Computed values

harmonic transition-state theory on rev-vdW-DF2 run on reaction Hf(CH3O)(MeCp)* → Hf(CH3O)* + (MeCp)* on Hf/N-terminated HfN(100) (remark: this method missed its lab check on barriers) finished: log10 k_fwd (s⁻¹) at 200 °C = -8.6, log10 k_fwd (s⁻¹) at 300 °C = -4.9, log10 k_fwd (s⁻¹) at 400 °C = -2.3, log10 k_b (s⁻¹ per site, unit coverages) at 300 °C = 6.8
r²SCAN run on MIM structure with a monoclinic ZrO2(010) dielectric, TiN(001) electrodes and 5.5 × 10¹⁴ cm⁻² of excess O, N atom (bonded to 6 Ti at 2.10 to 2.20 Å; 2.9 Å from the defect's centre; 4.3 Å into the electrode from the electrode's other outer plane) at O on N's site (4.3 Å into the electrode from the electrode's outer plane) in a stack (remark: one small model of the interface) finished: topological (Bader) charge of N in the ground state = -1.83 e
binary-encounter-Bethe (BEB) theory on G0W0 levels//ωB97X-D3(BJ) run on gaseous As(SiH3)2, name: bis(silyl)arsenic (remark: not checked against measurements) finished: electron energy E_max at peak ionization cross section = 56 eV
RPBE on r2SCAN geometries run on additional bismuth atom in the amorphous Ru72B28 matrix, relaxed from the largest voids, site-averaged (remark: not checked against measurements; a learned potential made the glass) finished: incorporation energy with respect to bulk Bi = 2.48 eV
HISS run on zinc blende carborundum, substitutional manganese impurity at the silicon site, μ_tot(q = +1) = 2 μB, μ_tot(q = 0) = 3 μB (remark: from an extrapolated curve; such barriers missed their lab check, and real ones can be far lower) finished: classical electron trapping barrier from configuration-coordinate potential energy curves, defect charge +1 before capture = 0.87 eV
PBEsol at r2SCAN's lattice run on baddeleyite (zirconium(IV) oxide), substitutional chlorine impurity at the oxygen site, charge state -1, 3-fold coordinated O site, C1 symmetry finished: average Cl–Zr bond length over 2 bonds to the defect Cl = 2.438 Å
r2SCAN+rVV10 run on Si(110), with one H on each top Si atom, C atom (in C5H3F6O2; bonded to H, O and 2 C) of reacted hexafluoroacetylacetone (enol) (turned into C5H3F6O2 (with H from the slab, on Si)), coverage 0.80 per nm² (remark: other products may be lower) finished: interatomic distance between bonded C and H atoms = 1.10 Å, interatomic distance between bonded C and O atoms = 1.43 Å, smallest bond length d(C–C) = 1.50 Å, maximum C–C bond length = 1.53 Å, height above the topmost non-hydrogen atom of the adsorbate-free surface = 2.7 Å
r2SCAN+rVV10//rev-vdW-DF2 run on the reaction HN(CH3)2* → N(CH3)2* + H* on Al-terminated γ-TiAl(110) precovered with 8.8 C per nm², 1.37 nm² cell (remark: the same calculation in rev-vdW-DF2 missed its lab check on clean surfaces' barriers; the surface itself rearranges; the layer rearranges into a lower form than its reference; the layer has a lower arrangement that the search missed; counts from the reactant's rearranged layer; may include a further rebuilding of the surface; the layer is metastable; the slab's lower magnetic state isn't used) finished: forward activation barrier from the adsorbed reactant = 0.46 eV
RPBE//rev-vdW-DF2 run on the reaction NiCl2(g) + SiH4(g) → Ni(s) + SiCl2(g) + 2 H2(g) (remark: this method missed its lab check, putting depositions too far uphill) finished: ΔE_rxn (electronic) = -1.04 eV, Gibbs free energy change at 200 °C for gaseous reactants and products each at 1 bar = -1.58 eV, Gibbs free energy change at 300 °C for gaseous reactants and products each at 1 bar = -1.67 eV, Gibbs free energy change at 400 °C for gaseous reactants and products each at 1 bar = -1.77 eV
dielectric-dependent r2SCAN hybrid on r2SCAN geometries run on Ge [Fd-3m], Pt on Ge's site at the 90° Shockley partial, Burgers vector 1/6⟨112⟩, line along ⟨110⟩, glide plane (111), core structure: glide set, with the single-period reconstruction, one defect per 16.1 Å of line (remark: the same calculation in r2SCAN missed its lab check in Si; the clean core has a lower form, which was corrected for; an electronic state is unsure) finished: defect–dislocation binding energy for q = 0, positive for attraction = 1.27 eV
ωB97M(2) with measured sublimation enthalpies run on WF6(g) + 2 (CH3)2NNH2(g) = W(s) + 2 CH3NCH2(g) + N2(g) + 6 HF(g) (remark: the same calculation in ωB97M-V missed its lab check) finished: change in enthalpy on reaction, ΔH, at 298 K = 2.34 eV
HSE run on wurtzite AlN [P63mc], Ga on Al's site next to Zn on Al's site, charge 0, spin 1/2, about Cs symmetry, nucleus: N with 3 Al at 1.90 Å and 1 Zn at 2.21 Å, with the most spin finished: ¹⁴N isotropic hyperfine coupling constant = 18.1 MHz, dipolar hyperfine coupling T of ¹⁴N (A∥ = A_iso + 2T) = 29.2 MHz, e²Qq/h (¹⁴N) = 5.27 MHz, quadrupolar asymmetry parameter η_Q = 0.01, net spin within the atom's Voronoi cell = 0.607 electrons, integrated s spin density inside the atomic PAW sphere = 0.014 electrons
vdW-DF2 run on Si(OEt)4 adsorbed on bare θ-TaN(0001), ending in Ta, coverage 1.12 per nm², reacted: split into SiC6H15O3 (on Ta) and C2H5O (on Ta), 1 Si-O bond opened (remark: the same calculation in r2SCAN+rVV10 missed its lab check; the surface is metastable, as it has a lower form; other products may be lower) finished: E_ads for reactive adsorption from the gas phase (negative if exothermic) = -3.63 eV
HSE06 on r2SCAN geometries run on amorphous indium-zinc oxide (2:1 In:Zn), O atom (bonded to 3 In and 1 Zn; 3.31 Å from the defect) at an O vacancy with one H 3.7 Å away (charge -1; as H on metal; the missing O was bonded to 1 In and 2 Zn; the metals nearest to the vacant site are Zn at 1.7 Å, In at 1.8 Å, Zn at 1.8 Å, Zn at 3.0 Å and In at 3.4 Å) (remark: such values missed their lab check; a learned potential made the glass; it may ionize in a larger cell; metals trap two of the electrons, and in HSE06 such forms are almost never as stable as charge +1) finished: nuclear quadrupole coupling constant C_Q of ¹⁷O = 3.34 MHz
r²SCAN run on Ga at the Σ19 (116)[1-10] STGB in bcc Mo, ground-state interstitial site, Γ = 1/0.61 atoms/nm² (remark: this method missed its lab check) finished: segregation energy ΔE_seg from a bulk Mo substitutional site (negative if bound) = -0.12 eV
DD-r2SCAN run on cassiterite (tin(IV) oxide), pair made of a substitutional tantalum impurity at the tin site and a tin monovacancy, most favourable atomic arrangement for each defect charge (remark: not checked against measurements) finished: (3-/2-) charge transition level above the VBM = 2.82 eV, pressure dependence of the (-2/-3) level above E_V, d(E_T − E_V)/dP = 7 meV/GPa, pressure coefficient of the (-2/-3) transition level relative to the conduction band, as depth below the CBM = 46 meV/GPa